crystal	case	functional	remark	threshold recoil energy [eV]	ratio of the recoil energy threshold to the removal energy with atoms held fixed
bromine-modified reconstructed m-HfO2(001), with O replaced by 2 Br (2.8 per 100 Å²)	recoil ejection of Br from the surface, kick along the outward normal to the Br atom, which has 1 Br-Hf bond to the surface and is outermost, 1.06 nm² cell at 0 K	r2SCAN molecular dynamics	not checked against measurements; the fragment may still share charge with the slab where its flight was stopped	5.58	1.11
initially bare Al(111), then modified (added F: 10.9 per nm²)	recoil ejection of F from the surface, kick along the outward normal to the F atom, which has 1 F-Al bond to the surface and is outermost, 0.83 nm² cell at 0 K	r2SCAN molecular dynamics	this method missed its lab check on differences between elements' cohesive energies	8.55	1.22
initially adsorbate-free Cu(110) slab with S added at an areal density of 8.4 nm⁻²	recoil ejection of S from the surface, kick along the outward normal to the S atom, which has 4 S-Cu bonds to the surface and is outermost, 0.72 nm² cell at 0 K	r2SCAN molecular dynamics	this method missed its lab check on differences between elements' cohesive energies	6.13	1.26
bare Cu2O(111) slab	recoil ejection of Cu from the surface, kick along the outward normal to the Cu atom, which has 1 Cu-O bond to the surface and lies 1.23 Å below the highest atom, 1.24 nm² cell at 0 K	r2SCAN molecular dynamics	not checked against measurements; may be off, as the trajectory didn't conserve energy well	4.35	1.17
bare alpha-Al2O3(1-102)	recoil ejection of O from the surface, kick along the outward normal to the O atom, which has 4 O-Al bonds to the surface and lies 0.92 Å below the highest atom, 1.22 nm² cell at 0 K	r2SCAN molecular dynamics	not checked against measurements	13.3	1.32
AlN(10-10) terminated by one NH2 per surface Al atom and one H per surface N atom	recoil ejection of Al(NH2) from the surface, kick along the outward normal to the group Al(NH2) as a whole, which has 3 Al-N bonds to the surface and whose Al lies 2.49 Å below the highest atom, 0.93 nm² cell at 0 K	r2SCAN molecular dynamics	not checked against measurements; may be off, as the trajectory didn't conserve energy well; the threshold for a recoil of one of its atoms alone could be quite different	16.8	1.74
initially bare β-Si3N4(10-10), then modified (added HF: 0.8 per nm²)	recoil ejection of SiF from the surface, kick along the outward normal to the group SiF as a whole, which has 3 Si-N bonds to the surface and whose Si lies 1.58 Å below the highest atom, 1.32 nm² cell at 0 K	r2SCAN molecular dynamics	not checked against measurements; the threshold for a recoil of one of its atoms alone could be quite different	14.6	1.18
initially adsorbate-free Ru(0001) slab with O added at an areal density of 4.0 nm⁻²	recoil ejection of Ru from the surface, kick along the outward normal to the Ru atom, which has 9 Ru-Ru and 1 Ru-O bonds to the surface and lies 1.13 Å below the highest atom, 0.76 nm² cell at 0 K	r2SCAN molecular dynamics	this method missed its lab check on differences between elements' cohesive energies; it probably has to squeeze past another atom	9.36	1.08